[ωB97X-D3(BJ)] the product complex of the gas-phase silylation HfI4 + SiH2Cl2 → Hf(SiHCl2)I3 + HI, singlet: H–I separation for the bond created by the reaction = 1.61 angstrom, MBO(H–I) for the bond formed during the reaction = 0.95
[ωB97X-D3(BJ)] intermediate of the gas-phase protolysis HfI4 + (CH3)2NNH2 → Hf(CH3N(CH3)NH)I3 + HI, singlet electronic state, H still bonded to N and Hf newly bonded to N, no other reacting bonds present: H–I separation for the bond created by the reaction = 2.11 angstrom, MBO(H–I) for the bond formed during the reaction = 0.54
[ωB97X-D3(BJ)] TiI4···CH3C(O)OH reactant complex on the gas-phase protonolysis pathway to Ti(CH3C(O)O)I3 + HI, singlet state: H–I separation for the bond created by the reaction = 2.44 angstrom, MBO(H–I) for the bond formed during the reaction = 0.17